Computed values

Compound & Case & Theory & Remark & (+/-) level's depth below the conduction band minimum [eV] & (+/-) level relative to the valence band maximum [eV] \\
\hline
N on O's site in amorphous InGaZnO4 & at an O site originally bonded to Ga at 1.86 Å, In at 2.17 Å, Zn at 2.18 Å, Zn at 2.19 Å & DD-PBE0 & a learned potential made the glass; not checked against measurements, and a related check on crystals missed; one site in one model & 0.95 & 2.58 \\